Calculated properties

At the rev-vdW-DF2//r²SCAN+rVV10 level, the ligand transfer F* + BBr3 → Br* + BFBr2, which hands Br to a top Al atom (originally bonded to 6 F) on alpha-AlF3 (01-12), 6-fold coordinated site (surface area of 1.92 nm² per cell) (remark: r2SCAN+rVV10 missed its lab check on barriers; a more strongly bound state lies off this path) shows an overall barrier (largest rise from any state to a later one, desorption included) of 0.80 eV.